DFT results

Q: What does r²SCAN+rVV10 give for the cubic C (110)/trigonal GeO2 (10-11) interface?
A: The smallest cross-interface atomic separation is 1.35 angstrom.

Task: estimate the r²SCAN+rVV10 result for the cubic TiPtGe (110)/cubic Ge (100) interface, fit 2.
Answer: smallest cross-interface atomic separation 2.41 angstrom and interface dipole potential step ΔV -0.492 eV

Q: What does r²SCAN+rVV10 give for Pm-3m VTc(100) on I-42d AgGaSe2(101)?
A: The smallest cross-interface atomic separation is 2.49 angstrom and the interface dipole potential step ΔV is -0.568 eV.

Q: What does r²SCAN+rVV10 give for Im-3m Fe(110) on Imma MgB7(010)?
A: The smallest cross-interface atomic separation is 2.28 angstrom and the interface dipole potential step ΔV is 1.31 eV.

Q: What does r²SCAN+rVV10 give for the cubic TiC (100)/cubic SnF3 (100) interface?
A: The smallest cross-interface atomic separation is 2.10 angstrom and the interface dipole potential step ΔV is -1.71 eV.

Q: What does r²SCAN+rVV10 give for the orthorhombic Ni3B (011)/orthorhombic ZrO2 (100) interface?
A: The smallest cross-interface atomic separation is 1.90 angstrom and the interface dipole potential step ΔV is 0.248 eV.

Q: What does r²SCAN+rVV10 give for the cubic NdZn (111)/rhombohedral LiRhO2 (0001) interface?
A: The smallest cross-interface atomic separation is 2.39 angstrom and the interface dipole potential step ΔV is 2.71 eV.

Q: What does r²SCAN+rVV10 give for the cubic HfRu (110)/orthorhombic Sc2Te3 (001) interface?
A: The smallest cross-interface atomic separation is 2.73 angstrom and the interface dipole potential step ΔV is -0.256 eV.

Task: estimate the r²SCAN+rVV10 result for the cubic Pb (111)/orthorhombic InS (101) interface.
Answer: smallest cross-interface atomic separation 2.80 angstrom and interface dipole potential step ΔV -0.819 eV

Task: estimate the r²SCAN+rVV10 result for Fm-3m Ag(100) on P-43m Cu3NbS4(100), fit 4.
Answer: smallest cross-interface atomic separation 2.57 angstrom and interface dipole potential step ΔV -0.373 eV

Task: estimate the r²SCAN+rVV10 result for C2/m NbTe2(20-1) on F-43m CdTe(110).
Answer: smallest cross-interface atomic separation 3.53 angstrom and interface dipole potential step ΔV 0.223 eV

Q: What does r²SCAN+rVV10 give for I4/mmm WSi2(001) on Fm-3m NaF(100)?
A: The smallest cross-interface atomic separation is 2.76 angstrom and the interface dipole potential step ΔV is 1.45 eV.

Q: What does r²SCAN+rVV10 give for the tetragonal Hf2Ge (101)/trigonal MgAl2C2 (10-11) interface?
A: The smallest cross-interface atomic separation is 2.30 angstrom and the interface dipole potential step ΔV is 0.668 eV.

Task: estimate the r²SCAN+rVV10 result for the orthorhombic YCrO3 (110)/trigonal SiO2 (10-10) interface.
Answer: smallest cross-interface atomic separation 1.63 angstrom

Task: estimate the r²SCAN+rVV10 result for the cubic Nb3Sn (110)/rhombohedral RbLuO2 (10-14) interface.
Answer: smallest cross-interface atomic separation 2.07 angstrom and interface dipole potential step ΔV 3.40 eV

Q: What does r²SCAN+rVV10 give for I4/mmm MoSi2(001) on R-3m BaTiF6(10-10)?
A: The smallest cross-interface atomic separation is 1.77 angstrom and the interface dipole potential step ΔV is 0.0957 eV.